{"formula": "SiFCH3* → CH3* + SiF* on Mo(110)", "xc": "optB88-vdW//rev-vdW-DF2", "remark": "not checked against measurements", "reaction energy relative to isolated adsorbed species, without coadsorbate interactions [eV]": -0.72}
{"formula": "reaction Rh(CO)* → Rh* + CO* on Si-terminated MnP-type RhSi(011) (axes b < a < c)", "xc": "RPBE//rev-vdW-DF2", "remark": "this method puts whole depositions too far uphill", "reaction energy relative to isolated adsorbed species, without coadsorbate interactions [eV]": 0.93}